Computed values

Within r2SCAN, cubic ordered Hf0.5Zr0.5Fe2 (space group F-43m) is found to have a Hf 5d electron count per atom (filled states) of 3.1, a centroid of the occupied Hf 5d PDOS (EF = 0) of -2.36 eV, a Zr 4d electron count per atom (filled states) of 3.2, a centroid of the occupied Zr 4d PDOS (EF = 0) of -2.38 eV, a Fe 3d electron count per atom (filled states) of 6.7 and a centroid of the occupied Fe 3d PDOS (EF = 0) of -2.54 eV. Within r2SCAN, trigonal Sr2Pd4InSn (space group P-3m1) is found to have a Sn 5s electron count per atom (filled states) of 1.5, a centroid of the occupied Sn 5s PDOS (EF = 0) of -7.79 eV, a Sn 5p electron count per atom (filled states) of 3.1 and a centroid of the occupied Sn 5p PDOS (EF = 0) of -2.79 eV.